crystal  system  method  remark  result
elementary step H2* → 2 H* on HfN(100) with mixed Hf/N termination  -  optB88-vdW//rev-vdW-DF2  the same calculation in rev-vdW-DF2 missed its lab check; the program warned about an electronic state  activation energy from the adsorbed reactant 0.55 eV; E_TS − E(gas-phase reactant) 0.39 eV
the reaction cymene* → cyclo[C(C(CH3)2)CHCHC(CH3)CHCH]* + H* on Ru(0001)  cymene: p-cymene  r2SCAN+rVV10//rev-vdW-DF2  the same calculation in rev-vdW-DF2 missed its lab check  activation energy from the adsorbed reactant 0.11 eV; E_TS − E(gas-phase reactant) -3.14 eV
AlCl* → Al* + Cl* on Al-terminated RuAl(100)  -  RPBE//rev-vdW-DF2  -  activation energy from the adsorbed reactant 0.22 eV; E_TS − E(gas-phase reactant) -0.86 eV
the reaction C2* → 2 C* on Al/Sc-terminated Al3Sc(111)  -  r2SCAN+rVV10//rev-vdW-DF2  the same calculation in rev-vdW-DF2 missed its lab check; the surface itself rearranges  activation energy from the adsorbed reactant 1.42 eV
reaction Al(EtCp)(CH3)* → Al(EtCp)* + CH3* on Al/Co-terminated CoAl(110)  -  r2SCAN+rVV10//rev-vdW-DF2  the same calculation in rev-vdW-DF2 missed its lab check; a much lower path may exist; the slab's lower magnetic state isn't used  activation energy from the adsorbed reactant 1.53 eV
elementary step SiF2I2* + * → SiFI2* + F* on C54-TiSi2(111) with Si termination  -  rev-vdW-DF2  this method missed its lab check; a lower path, on which other bonds change too, may exist; only an estimate, as no saddle converged  activation energy from the adsorbed reactant 0.69 eV; E_TS − E(gas-phase reactant) 0.23 eV
CH3CH2C* dissociation to CH3CHC* + H* over the hexagonal MoSi2(10-11) surface with Si termination  -  r2SCAN+rVV10//rev-vdW-DF2  the same calculation in rev-vdW-DF2 missed its lab check  activation energy from the adsorbed reactant 0.38 eV
SiH4* dissociation to SiH3* + H* on Si/Mo(110) with 10.7 Si atoms/nm²  in-plane cell area 1.12 nm²  optB88-vdW//rev-vdW-DF2  the same calculation in rev-vdW-DF2 missed its lab check on clean surfaces' barriers  activation energy from the adsorbed reactant 0.36 eV; reverse E_a relative to isolated adsorbed products 1.29 eV; E_TS − E(gas-phase reactant) 0.06 eV
SiClCH3* → CH3* + SiCl* on Si-terminated NbSi2(10-12)  -  optB88-vdW//rev-vdW-DF2  the same calculation in rev-vdW-DF2 missed its lab check; the surface itself rearranges  activation energy from the adsorbed reactant 0.92 eV
SiH3CH3* → CH3* + SiH3* on Si-terminated NiSi2(111)  -  rev-vdW-DF2  this method missed its lab check  activation energy from the adsorbed reactant 1.59 eV; E_TS − E(gas-phase reactant) 1.31 eV
bond scission in adsorbed AlH3(N(CH3)3) yielding the adsorbates AlH3 and N(CH3)3 on the Ir(111) facet  -  rev-vdW-DF2  this method missed its lab check; it probably has a faster way to split; only an estimate, as no saddle converged  activation energy from the adsorbed reactant 1.79 eV; E_TS − E(gas-phase reactant) -2.70 eV
reaction iPr-dad* → 2 CH3CH(CH3)NCH* on Al/Ni-terminated NiAl(110)  iPr-dad: 1,4-diisopropyl-1,4-diazabutadiene  optB88-vdW//rev-vdW-DF2  the same calculation in rev-vdW-DF2 missed its lab check  activation energy from the adsorbed reactant 0.85 eV; E_TS − E(gas-phase reactant) -1.40 eV
reaction Ni(tmeda)* → Ni* + tmeda* on Ni-terminated δ-Ni2Si(100) (axes b < a < c)  tmeda: tetramethylethylenediamine  rev-vdW-DF2  this method missed its lab check  activation energy from the adsorbed reactant 0.91 eV
decomposition of chemisorbed or physisorbed CH3NH to surface-bound CH3N and H on Co/Si-terminated CoSi(100)  -  r2SCAN+rVV10//rev-vdW-DF2  the same calculation in rev-vdW-DF2 missed its lab check; the slab's lower magnetic state isn't used  activation energy from the adsorbed reactant 1.53 eV
the reaction CC(O)CHC(C)O* → CHC(C)O* + CCO* on Rh(211) precovered with 5.6 O per nm²  1.07 nm² cell  optB88-vdW//rev-vdW-DF2  the same calculation in rev-vdW-DF2 missed its lab check on clean surfaces' barriers; the layer rearranges into a higher form than its reference, and a lower one may exist; the search may have missed a lower arrangement of the layer  activation energy from the adsorbed reactant 0.87 eV; reverse E_a relative to isolated adsorbed products 1.09 eV; coverage-induced shift of the transition-state energy from its clean-surface value, both relative to the gas phase 1.11 eV
surface reaction Ti(CH3CH(CH3)O)(NH2)(ads) → Ti(NH2)(ads) + CH3CH(CH3)O(ads) on TiN(100) with mixed N/Ti termination  -  optB88-vdW//rev-vdW-DF2  the same calculation in rev-vdW-DF2 missed its lab check; the saddle has no imaginary mode on a rigid slab  activation energy from the adsorbed reactant 2.20 eV
the reaction SiH2I2* → SiH2I* + I* on Cu(111)  -  rev-vdW-DF2  this method missed its lab check; an adsorbate has partly split; it probably has a faster way to split  activation energy from the adsorbed reactant 0.03 eV
reaction Al(dmap)(CH3)* → Al(CH3)* + dmap* on Al-terminated θ-CuAl2(001)  dmap: 1-dimethylamino-2-propoxide  r2SCAN+rVV10//rev-vdW-DF2  the same calculation in rev-vdW-DF2 missed its lab check; the surface itself rearranges  activation energy from the adsorbed reactant 0.82 eV
the reaction SiH2N(CH3)2* → N(CH3)2* + SiH2* on Si-terminated CoSi2(111)  -  rev-vdW-DF2  this method missed its lab check  activation energy from the adsorbed reactant 0.75 eV
CCHCC* → CHC* + C2* on W(110)  -  optB88-vdW//rev-vdW-DF2  the same calculation in rev-vdW-DF2 missed its lab check  activation energy from the adsorbed reactant 0.31 eV
CH3N(C)CH2CO* → CH3N(C)CH2* + CO* on Ni(111)  -  RPBE//rev-vdW-DF2  -  activation energy from the adsorbed reactant 0.47 eV
decomposition of chemisorbed or physisorbed SiHCl to surface-bound SiH and Cl on Ni/Si-terminated NiSi(111)  -  rev-vdW-DF2  this method missed its lab check  activation energy from the adsorbed reactant 0.26 eV
the reaction SiCl* → Cl* + Si* on Si-terminated MnP-type RhSi(011) (axes b < a < c)  -  rev-vdW-DF2  this method missed its lab check  activation energy from the adsorbed reactant 0.39 eV
reaction HiPr-amd* → iPr-amd* + H* on Co(0001)  HiPr-amd: N,N'-diisopropylacetamidine, iPr-amd: N,N'-diisopropylacetamidinate  rev-vdW-DF2  this method missed its lab check  activation energy from the adsorbed reactant 0.76 eV; E_TS − E(gas-phase reactant) -0.74 eV